Computed values

| Compound | Case | Theory | Remark | Result |
|---|---|---|---|---|
| Ru(EtCp)2 adsorbed on bare Ge(100), with buckled dimers (p(2×2)) | molecular adsorption, coverage 0.78 nm⁻² | ωB97M-V//r2SCAN+rVV10 | the same calculation in r2SCAN+rVV10 missed its lab check | adsorption energy, defined as E(adsorbate/surface) − E(surface) − E(free adsorbate) -1.13 eV |
| HfCp(NMe2)3 adsorbed on fluorinated wurtzite ZnO(10-10), with 11.9 F per nm² | coverage 0.50 per nm², intact | rev-vdW-DF2//r2SCAN+rVV10 | not checked against measurements; the surface is metastable, as it has a lower form; a bond of the surface opens | adsorption energy, defined as E(adsorbate/surface) − E(surface) − E(free adsorbate) -2.17 eV |
| BH3 adsorbed on the Mo(110) surface precovered with 7.1 × 10^14 F atoms/cm² | slab area 1.12 × 10⁻¹⁴ cm² per cell | optB88-vdW//rev-vdW-DF2 | the same calculation in rev-vdW-DF2 missed its lab check on clean surfaces; the layer rearranges into a higher form than its reference, and a lower one may exist | energy of adsorption (negative = exothermic) -2.13 eV; coverage-induced change in adsorption energy from the clean surface (positive if weaker) 0.67 eV |
| CH3NCO adsorbed on Cu(111) | - | r2SCAN+rVV10//rev-vdW-DF2 | the same calculation in rev-vdW-DF2 missed its lab check | energy of adsorption (negative = exothermic) -0.70 eV; formation energy w.r.t. CH4(g) + NH3(g) + H2O(g) + H2(g) 3.51 eV |
| EtSH adsorbed on Si(100)-(2×1), with one Cl on each dimer atom | molecular adsorption, coverage 0.85 nm⁻² | HSE06-D3//r2SCAN+rVV10 | not checked against measurements | adsorption energy, defined as E(adsorbate/surface) − E(surface) − E(free adsorbate) -0.29 eV |
| BMe3 adsorbed on bare NiSi(010), in the setting Pnma, whose b is the shortest axis | molecular adsorption, coverage 0.89 nm⁻² | rev-vdW-DF2 | not checked against measurements; may include a relaxation of the slab itself; the thin slab distorts; the surface is metastable, as it has a lower form | adsorption energy, defined as E(adsorbate/surface) − E(surface) − E(free adsorbate) -0.45 eV |
| B2H6 on the hydroxylated (001) facet of anatase-phase TiO2 carrying 4.7 terminal OH groups per nm² | molecular adsorption, coverage 0.78 nm⁻² | rev-vdW-DF2//r2SCAN+rVV10 | not checked against measurements; the real surface's reconstruction is left out | adsorption energy, defined as E(adsorbate/surface) − E(surface) − E(free adsorbate) -0.28 eV |
| AlMe2Cl adsorbed on α-quartz SiO2(0001) with 9.7 geminal silanols per nm² | molecular adsorption, coverage 0.70 nm⁻² | RPA+rSE@PBEsol//r2SCAN+rVV10 | not checked against measurements; counts from the monomer, though the vapour can be largely dimers | adsorption energy, defined as E(adsorbate/surface) − E(surface) − E(free adsorbate) -1.20 eV |
| N2H4 over fluorinated m-HfO2(001) (7.6 F_br per nm²) | molecular adsorption, coverage 0.95 nm⁻² | RPBE-D3//r2SCAN+rVV10 | not checked against measurements; one of several forms of this termination; the surface is metastable, as it has a lower form | adsorption energy, defined as E(adsorbate/surface) − E(surface) − E(free adsorbate) -1.77 eV |
| HCl adsorbed on bare GaP(110) | coverage 0.80 per nm², intact | r2SCAN+rVV10 | this method missed its lab check; at best metastable, as a reacted form is lower in r2SCAN+rVV10 | adsorption energy, defined as E(adsorbate/surface) − E(surface) − E(free adsorbate) -0.36 eV |
| CH3C(CH2)NH2 adsorbed on Al/Ni-terminated NiAl(110) | - | RPBE//rev-vdW-DF2 | the same calculation in rev-vdW-DF2 missed its lab check | energy of adsorption (negative = exothermic) -0.14 eV; ΔE_form with CH4, NH3 and H2 gases as the energy reference 3.50 eV |
| AlCl3 on Al-terminated θ-CuAl2(001) | - | RPBE//rev-vdW-DF2 | the same calculation in rev-vdW-DF2 missed its lab check | energy of adsorption (negative = exothermic) -1.13 eV; formation energy relative to Al(s), HCl(g) and H2(g) -4.02 eV |
| AlCl3 on non-crystalline Si3N4 with surface densities of 4.3 NH2 and 4.3 NH per nm² | molecular adsorption, coverage 0.86 nm⁻² | rev-vdW-DF2//r2SCAN+rVV10 | not checked against measurements; one small patch, and a learned potential made the glass; counts from the monomer, though the vapour can be largely dimers; the surface is metastable, as it has a lower form | adsorption energy, defined as E(adsorbate/surface) − E(surface) − E(free adsorbate) -2.34 eV |
| BH3 adsorbed on single-layer MoS2 without a substrate | molecular adsorption, coverage 0.72 nm⁻² | HSE06-D3//r2SCAN+rVV10 | not checked against measurements; counts from the monomer, though the vapour can be largely dimers | adsorption energy, defined as E(adsorbate/surface) − E(surface) − E(free adsorbate) -0.90 eV |
| Si0.5Ge0.5(100)-(2×1) with Cl-capped dimers (one Cl per dimer atom) and adsorbed SiH4 | molecular adsorption, coverage 0.82 nm⁻² | HSE06-D3//r2SCAN+rVV10 | not checked against measurements; one random arrangement of the alloy | adsorption energy, defined as E(adsorbate/surface) − E(surface) − E(free adsorbate) -0.18 eV |
| MeOH adsorbed on bare AlN(10-10) | coverage 1.08 per nm², intact | RPBE-D3//r2SCAN+rVV10 | not checked against measurements; at best metastable, as a reacted form is lower in r2SCAN+rVV10 | adsorption energy, defined as E(adsorbate/surface) − E(surface) − E(free adsorbate) -1.37 eV |
| CH3CH2CH2CH3* on γ-TiAl(110) with Al termination | - | r2SCAN+rVV10//rev-vdW-DF2 | the same calculation in rev-vdW-DF2 missed its lab check; the slab's lower magnetic state isn't used | energy of adsorption (negative = exothermic) -0.33 eV; ΔEf [CH4(g)/H2(g) reference] 1.89 eV |
| CO adsorbed on bare InP(110) | coverage 0.68 per nm², intact | ωB97M-V//r2SCAN+rVV10 | the same calculation in r2SCAN+rVV10 missed its lab check | adsorption energy, defined as E(adsorbate/surface) − E(surface) − E(free adsorbate) -0.36 eV |
| cyclo[C(CH2CH3)(SiI3)CHCHCHCH] ring on Ni-terminated Ni2Si(100), δ phase, axes ordered b < a < c | - | r2SCAN+rVV10//rev-vdW-DF2 | the same calculation in rev-vdW-DF2 missed its lab check | energy of adsorption (negative = exothermic) -2.33 eV; formation energy w.r.t. CH4(g) + SiH4(g) + HI(g) + H2(g) 3.54 eV |
| atomic F on the unpassivated (-111) facet of m-ZrO2 | 0.75 adsorbates per nm² | r2SCAN+rVV10 | not checked against measurements | adsorption energy, defined as E(adsorbate/surface) − E(surface) − E(free adsorbate) -3.14 eV; Ead referenced to 0.5 F2 -2.28 eV |
| tBuOH adsorbed on bare CoSi2(111), ending in a Si-Co-Si trilayer | molecular adsorption, coverage 0.91 nm⁻² | vdW-DF2 | not checked against measurements | adsorption energy, defined as E(adsorbate/surface) − E(surface) − E(free adsorbate) -0.41 eV |
| Ru(cymene)(chd) adsorbed on Ru(0001) precovered with 5.7 NH per nm² | 1.59 nm² cell, chd: 1,3-cyclohexadiene, cymene: p-cymene | r2SCAN+rVV10//rev-vdW-DF2 | the same calculation in rev-vdW-DF2 missed its lab check on clean surfaces | energy of adsorption (negative = exothermic) -1.38 eV |
| Hf(NMe2)4 adsorbed on TiN(111), with a full layer of O in the places of the next N | coverage 0.68 per nm², intact | vdW-DF2 | not checked against measurements; an idealized termination; a bond of the surface opens | adsorption energy, defined as E(adsorbate/surface) − E(surface) − E(free adsorbate) -2.24 eV |
| AlH(CH3)I adsorbed on Al3Sc(111) exposing both Al and Sc atoms | - | RPBE//rev-vdW-DF2 | the same calculation in rev-vdW-DF2 missed its lab check; some starts fell apart, so it may be short-lived | energy of adsorption (negative = exothermic) -1.12 eV; formation energy relative to Al(s), CH4(g), HI(g) and H2(g) -1.01 eV |
| Ti(NMe2)4 adsorbed on bare MgO(100) | molecular adsorption, coverage 0.71 nm⁻² | ωB97M-V//r2SCAN+rVV10 | not checked against measurements | adsorption energy, defined as E(adsorbate/surface) − E(surface) − E(free adsorbate) -1.27 eV |
| WF6 adsorbate on the (110) face of fluorinated rutile SnO2, 4.7 terminal F/nm² and 4.7 bridging F/nm² | molecular adsorption, coverage 0.78 nm⁻² | r2SCAN+rVV10 | not checked against measurements; depends on the slab's thickness | adsorption energy, defined as E(adsorbate/surface) − E(surface) − E(free adsorbate) -0.40 eV |
| H2S adsorbed on bare Ni(111) | coverage 1.20 per nm², intact | vdW-DF2 | the same calculation in r2SCAN+rVV10 missed its lab check; at best metastable, as a reacted form is lower in r2SCAN+rVV10 | adsorption energy, defined as E(adsorbate/surface) − E(surface) − E(free adsorbate) -0.48 eV |
| atomic F adsorbed on Si-terminated IrSi(011) (axes b < a < c) | - | RPBE//rev-vdW-DF2 | the same calculation in rev-vdW-DF2 missed its lab check | energy of adsorption (negative = exothermic) -5.10 eV; ΔEf [HF(g)/H2(g) reference] -1.42 eV |
| TiCl4(ads) on a-Ta2O5, OH site density 4.7 /nm² | molecular adsorption, coverage 0.79 nm⁻² | rev-vdW-DF2//r2SCAN+rVV10 | not checked against measurements; distant slab atoms move, so it may depend on the cell's size; one small patch, and a learned potential made the glass; the surface is metastable, as it has a lower form | adsorption energy, defined as E(adsorbate/surface) − E(surface) − E(free adsorbate) -1.17 eV |
| H2O precursor or reactant on an unpassivated α-Al2O3(0001) surface | molecular adsorption, coverage 0.73 nm⁻² | RPA@PBEsol//r2SCAN+rVV10 | - | adsorption energy, defined as E(adsorbate/surface) − E(surface) − E(free adsorbate) -1.28 eV |
| AlH2F/W(110) adsorption system | - | rev-vdW-DF2 | this method missed its lab check; some starts fell apart, so it may be short-lived | energy of adsorption (negative = exothermic) -3.29 eV; formation energy relative to Al(s), HF(g) and H2(g) -3.73 eV |
| CH3F precursor or reactant on an unpassivated cubic TaN (100) surface, distorted | molecular adsorption, coverage 0.65 nm⁻² | RPBE | the same calculation in r2SCAN+rVV10 missed its lab check; the thin slab distorts; the surface is metastable, as it has a lower form; at best metastable, as a reacted form is lower in r2SCAN+rVV10 | adsorption energy, defined as E(adsorbate/surface) − E(surface) − E(free adsorbate) -0.08 eV |